Crystal	Method	Remark	Result
one C atom interacting with a free-standing 1H-WS₂ monolayer containing one V_S on its top face	RPBE-D3(0) on r2SCAN+rVV10 geometries	r2SCAN+rVV10 missed the one such barrier measured; bonds of the sheet break open; only between two bound sites, not for getting free; partly strain, at r2SCAN+rVV10's lattice constant	barrier to pass through the sheet from where it lands (from above) 4.99 eV; barrier to pass through the sheet from where it lands (from below) 0.98 eV
single Ca adatom on free-standing monolayer h-BN containing a B monovacancy with its 3 edge atoms substituted by O	r2SCAN+rVV10	not checked against measurements	barrier to pass through the sheet from where it lands 2.68 eV
one Zn atom on free-standing monolayer 1H-MoSe2 with two neighbouring empty Se columns	rev-vdW-DF2 on r2SCAN+rVV10 geometries	not checked against measurements; assumes that the spin changes freely; leaving the opening costs more	barrier to pass through the sheet from where it lands 0.57 eV
one Mn atom on free-standing graphene with a 555-777 divacancy	rev-vdW-DF2 on r2SCAN+rVV10 geometries	not checked against measurements; a lower path may be missing; assumes that the spin changes freely	barrier to pass through the sheet from where it lands 2.38 eV
one O atom on free-standing pristine graphene	HSE06-D3(BJ) on r2SCAN+rVV10 geometries	r2SCAN+rVV10 missed the one such barrier measured; bonds of the sheet break open; the atom probably desorbs more easily than it passes; partly strain, at r2SCAN+rVV10's lattice constant	barrier to pass through the sheet from where it lands 5.25 eV
one Y atom on free-standing monolayer 1T-PtSe2 with one Pt vacancy	rev-vdW-DF2 on r2SCAN+rVV10 geometries	not checked against measurements; may not be converged; the atom pulls one of the sheet's from its place; a trap on the path costs more to leave; leaving the opening costs more	barrier to pass through the sheet from where it lands (from above) 3.56 eV; barrier to pass through the sheet from where it lands (from below) 1.17 eV
one Ru atom on substrate-free monolayer 1H-MoTe₂ with one vacant Mo site	r2SCAN+rVV10	not checked against measurements; the atom falls into the opening, which then holds it; a hop in from further out wasn't calculated; leaving the opening costs more	barrier to pass through the sheet from where it lands 0.00 eV
one Y atom on free-standing monolayer 1H-MoSe2 with one Mo vacancy	rev-vdW-DF2 on r2SCAN+rVV10 geometries	not checked against measurements; a trap on the path costs more to leave; leaving the opening costs more	barrier to pass through the sheet from where it lands 0.19 eV
one silver atom on an unsupported, defect-free hexagonal bilayer of SiO₂	r2SCAN+rVV10	not checked against measurements	barrier to pass through the sheet from where it lands 0.50 eV; barrier to pass through the sheet from its deepest site 0.69 eV
lone gallium adatom on suspended monolayer graphene with a subnanometre one-ring pore (six C atoms removed) whose 6 edge atoms are each capped by one hydrogen atom	RPBE on r2SCAN+rVV10 geometries	not checked against measurements	barrier to pass through the sheet from where it lands 1.77 eV
single Co atom on freestanding pristine monolayer 1T-SnS₂	r2SCAN+rVV10	not checked against measurements	barrier to pass through the sheet from where it lands 2.18 eV
one Rh atom on suspended single-layer 1H-TaS₂ with one O substituting for S on the upper side	rev-vdW-DF2	not checked against measurements; a trap on the path costs more to leave	barrier to pass through the sheet from where it lands (from above) 1.99 eV; barrier to pass through the sheet from where it lands (from below) 2.57 eV
one Mo atom on free-standing graphene with a divacancy whose 4 rim atoms are replaced by N	HSE06+rVV10 on r2SCAN+rVV10 geometries	not checked against measurements; leaving the opening costs more	barrier to pass through the sheet from where it lands 0.20 eV
single Sb adatom on a free-standing h-BN monolayer containing a single N vacancy	RPBE on r2SCAN+rVV10 geometries	not checked against measurements	barrier to pass through the sheet from where it lands (from above) 6.57 eV; barrier to pass through the sheet from where it lands (from below) 6.56 eV
isolated V atom on suspended pristine graphene	r2SCAN+rVV10	not checked against measurements; assumes that the spin changes freely	barrier to pass through the sheet from where it lands 6.71 eV
isolated Cu atom on a suspended pristine 1H-MoSe₂ monolayer	rev-vdW-DF2 on r2SCAN+rVV10 geometries	not checked against measurements	barrier to pass through the sheet from where it lands 2.17 eV
single Li atom on unsupported single-vacancy (SV) graphene, one C removed and the 3 vacancy-edge atoms exchanged for N	rev-vdW-DF2 on r2SCAN+rVV10 geometries	not checked against measurements; leaving the opening costs more	barrier to pass through the sheet from where it lands 1.16 eV
Sn/1H-TaS₂ monolayer with one upper-face S monovacancy (one Sn atom, no substrate)	RPBE on rev-vdW-DF2 geometries	not checked against measurements	barrier to pass through the sheet from where it lands (from above) 4.79 eV; barrier to pass through the sheet from where it lands (from below) 4.44 eV
isolated cesium atom on a free-standing hexagonal BN monolayer with a quadruple vacancy, formed by removing one N atom and the three atoms bonded to it	rev-vdW-DF2 on r2SCAN+rVV10 geometries	not checked against measurements; leaving the opening costs more	barrier to pass through the sheet from where it lands 1.71 eV
one Cr adatom on freestanding monolayer h-BN with a single V_B, in-plane lattice expanded by 6% biaxially	HSE06+rVV10 on r2SCAN+rVV10 geometries	not checked against measurements; leaving the opening costs more	barrier to pass through the sheet from where it lands 0.34 eV
Mg adatom on free-standing tetravacancy graphene (missing one C and its 3 nearest neighbours)	r2SCAN+rVV10	not checked against measurements; leaving the opening costs more	barrier to pass through the sheet from where it lands 0.00 eV
one Au atom on free-standing monolayer 1T-HfSe2 with two Se vacancies, one in each face and as close as they can be	HSE06+rVV10 on r2SCAN+rVV10 geometries	not checked against measurements; the empty opening is metastable; leaving the opening costs more	barrier to pass through the sheet from where it lands 0.84 eV
one Li atom on free-standing monolayer 1H-WSe2 with a vacancy of one W and all its six Se neighbours	RPBE on r2SCAN+rVV10 geometries	not checked against measurements; the empty opening is metastable; leaving the opening costs more	barrier to pass through the sheet from where it lands 0.10 eV
single Na atom on free-standing graphene with a six-atom vacancy (one ring removed) whose 6 edge atoms are substituted by N	r2SCAN+rVV10	not checked against measurements; the atom falls into the opening, which then holds it; leaving the opening costs more	barrier to pass through the sheet from where it lands 0.00 eV
single Ta atom on unsupported 1H-phase MoS₂ monolayer with a pore left by removing one Mo and its full shell of six S	r2SCAN+rVV10	not checked against measurements; the empty opening is metastable; leaving the opening costs more	barrier to pass through the sheet from where it lands 0.89 eV
single Zn atom on free-standing graphene with a divacancy, 4 rim atoms replaced by N and O in turn	HSE06+rVV10 on r2SCAN+rVV10 geometries	not checked against measurements; a trap on the path costs more to leave; leaving the opening costs more	barrier to pass through the sheet from where it lands 0.00 eV
one Cu atom on free-standing pristine graphene, at 4% biaxial tension	rev-vdW-DF2 on r2SCAN+rVV10 geometries	not checked against measurements	barrier to pass through the sheet from where it lands 7.01 eV
single Cd atom on freestanding pristine monolayer 1T-ZrS₂	HSE06+rVV10 on r2SCAN+rVV10 geometries	not checked against measurements; may not be converged; assumes that the spin changes freely	barrier to pass through the sheet from where it lands 4.04 eV
single Ga atom on freestanding pristine monolayer 1T-ZrS₂	r2SCAN+rVV10	not checked against measurements; may not be converged	barrier to pass through the sheet from where it lands 4.33 eV
single Ni atom on free-standing ML h-BN with an B-rich 5-7 tilt grain boundary (B-B bonds, misorientation 21.8°)	rev-vdW-DF2 on r2SCAN+rVV10 geometries	not checked against measurements	barrier to pass through the sheet from where it lands (from above) 1.63 eV; barrier to pass through the sheet from where it lands (from below) 1.18 eV
one Li atom on free-standing pristine monolayer MoS₂ in the 1H phase, under 4% biaxial tension	rev-vdW-DF2 on r2SCAN+rVV10 geometries	not checked against measurements; assumes that the spin changes freely	barrier to pass through the sheet from where it lands 3.64 eV
one Sb atom on free-standing monolayer 1H-MoSe2 with two neighbouring empty Se columns	rev-vdW-DF2 on r2SCAN+rVV10 geometries	not checked against measurements; leaving the opening costs more	barrier to pass through the sheet from where it lands 1.43 eV